1. amorphous SiO2 with 4.1 OH per nm², C atom (in a molecule with no bond to the surface; bonded to 3 H and C; C-C 1.50 Å; one of 2 alike) of intact adsorbed (2,4-dimethylpentadienyl)(ethylcyclopentadienyl)ruthenium, coverage 0.69 per nm²: HSE06 ΔSCF on r²SCAN+rVV10 geometries (remark: not checked against measurements; one small patch, and a learned potential made the glass; the surface is metastable, as it has a lower form) core-level C 1s binding-energy shift (relative to C bonded to 3 H and C in gaseous Ru(EtCp)(dmpd), 1.51 Å from its heavy neighbour) 0.08 eV